[DFT (r2SCAN)] BiAgCa (Pnma, orthorhombic): formation energy = -0.64 eV/atom